First-principles data

- PbAs2O6 in P-31m, hole trapped by its own lattice distortion: r2SCAN (remark: no self-trapped carrier was found) trapping energy E_trap 0.00 eV
- Te in R-3, hole trapped by its own lattice distortion: r²SCAN+rVV10 (remark: no self-trapped carrier was found) trapping energy E_trap 0.00 eV
- C6H4CsNO3 in P21/c, hole trapped by its own lattice distortion: r²SCAN+rVV10 trapping energy E_trap 0.43 eV, level position above the VBM 0.99 eV, distortion energy E_dist 0.56 eV, migration barrier 0.16 eV
- TlTaS3 in Pnma, hole trapped by its own lattice distortion: r2SCAN (remark: no self-trapped carrier was found) trapping energy E_trap 0.00 eV
- Cu2CdSnTe3S in Cm, self-trapped electron polaron: r²SCAN+rVV10 (remark: no self-trapped carrier was found) trapping energy E_trap 0.00 eV
- Hf2ON2 in P1, hole trapped by its own lattice distortion: r2SCAN trapping energy E_trap 0.23 eV, level position above the VBM 0.71 eV, distortion energy E_dist 0.48 eV
- AlWO4 in C2/m, self-trapped electron polaron: r2SCAN trapping energy E_trap 0.41 eV, Ec − Et 1.05 eV, distortion energy E_dist 0.64 eV, migration barrier 0.15 eV
- GaAlSb2 in I-42d, hole trapped by its own lattice distortion: r²SCAN+rVV10 (remark: no self-trapped carrier was found) trapping energy E_trap 0.00 eV
- Cu2MgTiS4 in I-42m, self-trapped electron polaron: r2SCAN (remark: no self-trapped carrier was found) trapping energy E_trap 0.00 eV
- t-Se, hole trapped by its own lattice distortion: r²SCAN+rVV10 (remark: no self-trapped carrier was found) trapping energy E_trap 0.00 eV
- CuInSiS4 in I-4, self-trapped electron: r2SCAN (remark: no self-trapped carrier was found) trapping energy E_trap 0.00 eV
- theta-Al2O3 in C2/m, self-trapped hole: r2SCAN trapping energy E_trap 0.68 eV, level position above the VBM 2.07 eV, distortion energy E_dist 1.39 eV
- Zn3BeTe4 in P-43m, self-trapped hole: r²SCAN+rVV10 (remark: no self-trapped carrier was found) trapping energy E_trap 0.00 eV
- WO2Cl2 in Pmc21, self-trapped electron polaron: r²SCAN+rVV10 trapping energy E_trap 0.12 eV, Ec − Et 0.69 eV, distortion energy E_dist 0.57 eV
- Cu3SbSe3 in Pnma, hole trapped by its own lattice distortion: r2SCAN (remark: no self-trapped carrier was found) trapping energy E_trap 0.00 eV
- LiNbO3-type MgSnO3, hole trapped by its own lattice distortion: r2SCAN trapping energy E_trap 0.67 eV, level position above the VBM 1.87 eV, distortion energy E_dist 1.20 eV, migration barrier 0.06 eV